First-principles data

Within r²SCAN, a Bi-for-Ir substitution (site 2 of 2) in FeIr3 intermetallic in P4/mmm (substituted fraction x = 1/24) is found to have a substitution energy of 1.92 eV.
Within DFT-LDA, a (001)-oriented As1 Ir1 Te1 surface in P21/c (12.4 Å thick film) (remark: doubtful: it includes the strain energy of another functional's geometry) is found to have a surface energy of 1.25 J/m2.
Within HSE, Bi1 Cu2 La1 O2 Se2 in P4mm is found to have a calculated widest gap near the Fermi level of 1.031 eV and a calculated gap between filled and empty levels of 1.031 eV.
Within HSE, a neutral vacant O site in Al1 C1 O1 Y1 in P63mc (32-atom host supercell) is found to have a calculated widest gap near the Fermi level of 1.334 eV and a calculated gap between filled and empty levels of 1.334 eV.
Within r²SCAN, a F-for-O substitution (site 2 of 2) in tantalum vanadium molybdenum oxide (TaV2MoO6) in P1 (substituted fraction x = 1/18) (remark: doubtful) is found to have a net spin moment of the cell of 8 μB and a largest spin moment on one atom of 2.110 μB.
Within r²SCAN, Ni substituting for Co in ScCo2ZnGe2 in P-3m1 (1 in 12) is found to have a density of states within about 0.4 eV of the Fermi level of 0.614 states/eV per atom.
Within HSE, the (100) surface of BaAuZn2Si in I4mm (6.6 Å film) is found to have a density of states within about 0.2 eV of the Fermi level of 0.418 states/eV per atom.
Within GGA-PBEsol, the (10-11) surface of VCu2 in P6/mmm (10.0 Å film) is found to have a surface energy of 2.25 J/m2.
Within r2SCAN+D3(BJ), an isolated sheet of Ni2 S1 Se3 in C2/m (layer count 1) is found to have a cleavage energy of 0.53 J/m2.
Within MACE-MPA-0 (machine-learned potential), Hf3Zr2Mn intermetallic in Cmmm (remark: without LO-TO splitting) is found to have a top optical phonon of 196 cm-1.
V2IrC in R3m was studied in GGA-PBEsol, where its energy of formation equals -0.59 eV/atom.
Within GGA-PBEsol, the (11-20) surface of SrZnBiH in P3m1 (9.0 Å film) is found to have a surface energy of 0.60 J/m2.
Within r2SCAN+rVV10, the (100) surface plane of barium nickel ruthenium germanide (BaNiRuGe2) in I-4m2 (6.1 Å thick film) is found to have a calculated band gap of 0.00 eV.
Within HSE, yttrium bismuth sulfide (Y5Bi4S) in I4/m is found to have a calculated band gap of 0.00 eV.
Sr2Ir3Rh intermetallic in R-3m was studied in HSE, where its density of states within about 0.4 eV of the Fermi level equals 0.581 states/eV per atom.
W substituting for Mo (next to 4 Mo and 12 Ru) in Ti3Mo3Ru7 in R3m (1 in 12) was studied in GGA-PBEsol, where its density of states within about 0.4 eV of the Fermi level equals 1.193 states/eV per atom.
Within GGA-PBEsol, the (110) surface plane of sodium lithium rhodium hydride (Na2LiRhH6) in Fm-3m (7.6 Å thick film) is found to have a surface energy of 0.58 J/m2.
Ni6CuAgSnPb11 in Pm was studied in DFT-LDA (remark: doubtful: it includes the strain energy of another functional's geometry), where its energy of mixing from Ni6Cu2SnPb11 and Ni6Ag2SnPb11 in the Pm structure equals 2.609 meV/atom.
Within HSE, Ag substituting for Zn (site 2 of 2) in CaAu6Zn6 in C2/m (1 in 12) is found to have a substitution energy of 0.47 eV.
A neutral H interstitial in Pd3Sn in I4/mmm (32-atom cell) was studied in GGA-PBEsol, where its density of states within about 0.4 eV of the Fermi level equals 0.377 states/eV per atom.
B1 Te1 Zr2 in P63/mmc was studied in BEEF-vdW (remark: doubtful: it includes the strain energy of another functional's geometry), where its energy of formation equals -0.79 eV/atom.
Within GGA-PBEsol, Ba2YS3 in P-3m1 is found to have a bulk modulus of 62 GPa.
Within PET-OMAD-S (machine-learned potential), the (100) surface plane of LaGa3Al intermetallic in I4mm (9.0 Å thick film) is found to have a surface energy of 0.53 J/m2.
BeHg3Te3S in Pm was studied in PET-OMat-S (machine-learned potential), where its energy of formation equals -0.16 eV/atom.